Q: What does transition-state theory on r²SCAN+rVV10 give for trichloro(cyclopentadienyl)hafnium adsorbed on amorphous TiO₂ surface with an OH density of 4.1 nm⁻² (1.46 nm² surface unit cell, gas-phase pressure of 10 Pa) (remark: not checked against measurements; one patch of a glass that a learned potential made)?
A: The log10 θ_mol,eq (fractional, non-reactive) at 250 °C is 0.0.

Q: What does r²SCAN+rVV10 give for polar orthorhombic Hf₀.₅Zr₀.₅O₂ (space group 29) with cation-site Al at 6.25% and compensating O vacancies on 1.56% of the O sublattice (Hf₁₅Zr₁₅Al₂O₆₃ SQS (one configuration), (111) film strained biaxially by +2%, collective polarization reversal, o-t-o path) (remark: not checked against measurements; the tetragonal structure is distorted)?
A: The ferroelectric switching barrier is 41.0 meV per formula unit, the energy difference between the reversed and initial states at fixed dopant positions is 37.4 meV per formula unit, the P_s along c (ΔP/2) is 35.8 μC cm⁻² and the out-of-plane spontaneous polarization is 20.4 μC cm⁻².

Task: estimate the r²SCAN+rVV10//rev-vdW-DF2 result for SiCl₃I* on Si-terminated TaSi₂(10-12) (remark: the same calculation in rev-vdW-DF2 missed its lab check).
Answer: ΔE_ads (negative for stable adsorption) -0.50 eV and formation energy ΔE_f with respect to gaseous HCl, SiH₄, HI and H₂ -3.64 eV

Q: What does r²SCAN-D4//ωB97X-D3(BJ) give for the gas-phase ion-pair formation e⁻ + ZnMe(NHtBu) → Zn(NHtBu)⁺ + CH3⁻ + e⁻ (remark: not checked against measurements)?
A: The thermodynamic energy threshold E_thr at 0 K is 10.53 eV.

Task: estimate the ωB97M-V//ωB97X-D3(BJ) result for the gas-phase dissociative ionization e⁻ + AlCl(NMe2)2 → Al(NMe2)2⁺ + Cl + 2 e⁻ (remark: not checked against measurements).
Answer: thermodynamic energy threshold E_thr at 0 K 11.51 eV

Q: What does LDA give for antipolar Pbca-Hf₀.₅Zr₀.₅O₂ with 9.38% of the host cations replaced by strontium and 4.69% of the oxygen sites left vacant to compensate (unstressed, disorder represented by a single Zr₁₅Hf₁₄Sr₃O₆₁ quasirandom cell) (remark: not checked against measurements)?
A: The relative energy with respect to the ferroelectric Pca2_1 phase is -27.3 meV per formula unit.

Task: estimate the r²SCAN-D4//PBE0-D3(BJ) result for the gas-phase reaction Sn(OiPr)4 + NH3 → Sn(NH2)(OiPr)3 + iPrOH (remark: not checked against measurements; the saddle lies below the separated products; the barrier from the reactants' complex may be much higher).
Answer: one-step activation enthalpy at 298 K relative to the separated reactants 2.1 kJ/mol

Q: What does transition-state theory on ωB97M-V//r²SCAN+rVV10 give for the reaction F* + HfCl4 → Cl* + HfFCl3 on non-crystalline SiO₂ with an areal fluorine density of 4.1 atoms nm⁻² (1.45 nm² surface unit cell, gas-phase pressure of 10 Pa) (remark: r2SCAN+rVV10 missed its lab check on sticking probabilities; an unconfirmed saddle; one patch of a glass that a learned potential made; the slab has a lower form; with estimated vibrations)?
A: The lg(r_net / s⁻¹) per site, competing pathways excluded, T = 150 °C is -4.9, the lg(r_net / s⁻¹) per site, competing pathways excluded, T = 250 °C is -4.1, the lg(r_net / s⁻¹) per site, competing pathways excluded, T = 350 °C is -3.4 and the lg(r_net / s⁻¹) per site, competing pathways excluded, T = 450 °C is -3.0.